YGeS in #129 / r²SCAN+rVV10 / density 5.17 g/cm³ / energy above competing phases 42 meV/atom / cohesive energy 5.39 eV/atom / states at Fermi level 0.30 per eV per atom
Al₂Te₃ in #122 / r²SCAN / density 2.08 g/cm³ / energy above competing phases 70 meV/atom / cohesive energy 3.29 eV/atom; vs experimental value: Al2Te3 (phase not stated): density = 4.54 g/cm³, cohesive energy = 3.36 eV per atom (heats of formation)
SrLaAlTiO₆ in #216 / r²SCAN / density 5.82 g/cm³ / energy above competing phases 12 meV/atom / cohesive energy 6.62 eV/atom
Hf₂Ti₁₀Mo₄N₁₅ in #139 / r²SCAN / density 7.59 g/cm³ / energy above competing phases 62 meV/atom / cohesive energy 6.52 eV/atom / states at Fermi level 0.44 per eV per atom